{"compound": "zinc-blende GaAs", "space_group": "F-43m", "system": "gallium antisite on the arsenic site neighboring carbon incorporated on the arsenic sublattice, charge 0, spin 1/2, about Cs symmetry, nucleus: As with 4 Ga at 2.46 to 2.48 Å, 3.79 Å from the atom with the most spin, mean of 2 alike", "method": "r2SCAN on HSE06 geometries", "remark": "probably depends on the cell's size", "quadrupole coupling eQVzz/h of ⁷⁵As [MHz]": 28.2, "net spin on the atom (in its Voronoi cell) [electrons]": 0.027}